Calculated properties

Crystal & Space group & Case & Functional & Remark & Substitutional energy [eV] \\
\hline
Pd$_2$Pt$_9$Ti & P4/mmm & substitutional In on the Pd site (In$_{Pd}$), site fraction 1/4 & GGA-PBEsol & - & -1.16 \\
CoPd$_3$Si$_4$ & Pm & substitutional Al on the Co site (Al$_{Co}$), site fraction 1/4 & WC & doubtful: it includes the strain energy of another functional's geometry & 1.83 \\
famatinite-type AsCu$_3$Se$_4$ & - & substitutional W on the Cu site (W$_{Cu}$) (site 2 of 2), site fraction 1/12 & MACE-MPA-0 (machine-learned potential) & - & 0.70 \\
Rh$_3$Ti & Pm$\bar{3}$m & substitutional Cu on the Rh site (Cu$_{Rh}$), site fraction 1/24 & GGA-PBEsol & - & 0.49 \\